Within PET-OMat-S (machine-learned potential), monoclinic Ag$_{5}$CuSn$_{2}$ (space group Pm) is found to have a softest optical mode frequency at q = 0 (negative if unstable) of 50.32 cm-1.
A 2D slab of WSeTe was studied in rev-vdW-DF2, where its softest optical mode frequency at q = 0 (negative if unstable) equals 135.4 cm-1.
Within r2SCAN, tetragonal NbWAl$_{6}$ (space group P4/mmm) (at 16 GPa) is found to have a softest optical mode frequency at q = 0 (negative if unstable) of 144.6 cm-1.
Fe3Mn6GeSi2 (space group P-3m1) was studied in MACE-MPA-0 (machine-learned potential), where its softest optical mode frequency at q = 0 (negative if unstable) equals 85.67 cm-1.
Within LDA, orthorhombic CsAsCl$_{4}$ (space group Cmmm) is found to have a softest optical mode frequency at q = 0 (negative if unstable) of -101.2 cm-1.
Within PBEsol, MgScTe2I (space group I-4m2) is found to have a softest optical mode frequency at q = 0 (negative if unstable) of -25.61 cm-1.
hexagonal Na$_{2}$MgSn (space group P6$_{3}$/mmc) was studied in WC, where its softest optical mode frequency at q = 0 (negative if unstable) equals 55.14 cm-1.
Within r2SCAN+rVV10, trigonal HfTiS$_{4}$ (space group P$\bar{3}$m1) is found to have a softest optical mode frequency at q = 0 (negative if unstable) of 31.55 cm-1.
Within PET-MAD-S 1.6+D3(BJ) (machine-learned potential), HfPtSi (space group F-43m) is found to have a softest optical mode frequency at q = 0 (negative if unstable) of 187.9 cm-1.
FeCoNi2 (space group R3m) was studied in MACE-MPA-0 (machine-learned potential), where its softest optical mode frequency at q = 0 (negative if unstable) equals 97.20 cm-1.
Within PBEsol, Mg2STe (space group P3m1) is found to have a softest optical mode frequency at q = 0 (negative if unstable) of 28.08 cm-1, an ε$_{∞}$ (isotropic average) of 5.077 and a mean long-wavelength refractive index of 2.253.
omega-Zr (space group P6/mmm) was studied in r2SCAN, where its softest optical mode frequency at q = 0 (negative if unstable) equals 88.35 cm-1.
Within SevenNet-l3i5 (machine-learned potential), Sc2CuO4 (space group R3m) (remark: doubtful: it relaxed to a cell whose proportions differ from the given one's by over 8%) is found to have a softest optical mode frequency at q = 0 (negative if unstable) of 77.28 cm-1.
β-tin Si (-2.4% uniaxial strain along [110]) was studied in PET-OMAD-S (machine-learned potential), where its softest optical mode frequency at q = 0 (negative if unstable) equals 144.1 cm-1.
Within r2SCAN, antifluorite Li$_{2}$O is found to have a softest optical mode frequency at q = 0 (negative if unstable) of 462.9 cm-1.
Within PET-OMat-S (machine-learned potential), trigonal CdHgS$_{2}$ (space group P3m1) is found to have a softest optical mode frequency at q = 0 (negative if unstable) of 32.85 cm-1.
Within PET-MAD-S 1.6 (machine-learned potential), B2 YZn (space group Pm-3m) (+1% biaxial strain in the (111) plane) is found to have a softest optical mode frequency at q = 0 (negative if unstable) of 136.2 cm-1.
Within r2SCAN+rVV10, monoclinic HfPtS$_{2}$Se$_{2}$ (space group P2/m) is found to have a softest optical mode frequency at q = 0 (negative if unstable) of -74.42 cm-1.
hexagonal ReMo$_{3}$S$_{8}$ (space group P$\bar{6}$m2) was studied in GFN1-xTB (tight binding) (remark: doubtful: it relaxed to a cell whose proportions differ from the given one's by over 8%), where its softest optical mode frequency at q = 0 (negative if unstable) equals 11.42 cm-1.
hexagonal ErV (space group P$\bar{6}$m2) was studied in PET-OMat-S (machine-learned potential) (remark: doubtful: it relaxed to a cell whose proportions differ from the given one's by over 8%), where its softest optical mode frequency at q = 0 (negative if unstable) equals 81.72 cm-1.
trigonal Ga$_{2}$PAs (space group P3m1) (at 3 GPa) was studied in GFN1-xTB (tight binding), where its softest optical mode frequency at q = 0 (negative if unstable) equals 54.32 cm-1.
cubic Mg$_{3}$BIn (space group Pm$\bar{3}$m) was studied in PBE, where its softest optical mode frequency at q = 0 (negative if unstable) equals 99.44 cm-1.
Within PET-OMat-S (machine-learned potential), tetragonal NaGaSe$_{2}$ (space group I4/mcm) is found to have a softest optical mode frequency at q = 0 (negative if unstable) of 55.33 cm-1.
Within MACE-MPA-0+D3(BJ) (machine-learned potential), anatase HfO$_{2}$ (-0.5% biaxial strain in the (001) plane) is found to have a softest optical mode frequency at q = 0 (negative if unstable) of 101.2 cm-1.
Within SevenNet-l3i5 (machine-learned potential), rhombohedral TiSiC$_{2}$ (space group R3m) is found to have a softest optical mode frequency at q = 0 (negative if unstable) of 137.9 cm-1.
Within PET-OMat-S (machine-learned potential), L12 Ni$_{3}$Si (+2.4% biaxial strain in the (111) plane) is found to have a softest optical mode frequency at q = 0 (negative if unstable) of 161.6 cm-1.
Within RPBE, rhombohedral Zn$_{2}$SeTe (space group R3m) (+2% uniaxial strain along [0001]) is found to have a softest optical mode frequency at q = 0 (negative if unstable) of 44.42 cm-1.
Within PET-MAD-S 1.6 (machine-learned potential), Pb4TeSe3 (space group Pm-3m) is found to have a softest optical mode frequency at q = 0 (negative if unstable) of -35.07 cm-1.
SrCaPd4As4 (space group C2/m) was studied in SevenNet-0 (machine-learned potential), where its softest optical mode frequency at q = 0 (negative if unstable) equals 17.93 cm-1.
tetragonal Bi$_{2}$O$_{2}$BrI (space group P4mm) was studied in MACE-MPA-0+D3(BJ) (machine-learned potential), where its softest optical mode frequency at q = 0 (negative if unstable) equals 48.70 cm-1.
Within PBE+D3(BJ), trigonal Sn$_{2}$S$_{3}$Se (space group P3m1) (at 1 GPa) is found to have a softest optical mode frequency at q = 0 (negative if unstable) of 34.30 cm-1.
Within r2SCAN, Cu3N (space group Pm-3m) is found to have a softest optical mode frequency at q = 0 (negative if unstable) of 94.83 cm-1.